First-principles data

| compound | space group | case | theory | result | experiment |
|---|---|---|---|---|---|
| tetragonal ScPdNS | P4/mmm | on the lattice of ScNiNS | r2SCAN+SOC | electronic DOS in a window of about ±0.2 eV centered on the Fermi energy 0.231 states/eV per atom | - |
| hexagonal ordered Si0.5Ge0.5 | P63mc | - | r2SCAN meta-GGA | calculated band gap 0.74 eV | Si0.5Ge0.5 (alloy, amorphous): optical gap 1.43 eV (film, hydrogenated a-Si,Ge:H, about 50 at.% Ge, magnetron sputtered, Tauc plot) |